{"formula": "Ag3In4Bi", "sg": "Pm", "xc": "PET-OMat-S (machine-learned potential)", "wavenumber of the lowest-lying optical phonon at the Brillouin zone centre (negative if imaginary) [cm-1]": 28.51}